First-principles data

Q: What does r2SCAN give for MgPdF$_{6}$ in R$\bar{3}$ (temp. 300 K)?
A: The phonon frequency at which cumulative κ$_{lat}$ reaches 50% of the total is 67 cm⁻¹ and the phonon frequency at which cumulative κ$_{lat}$ reaches 90% of the total is 153 cm⁻¹.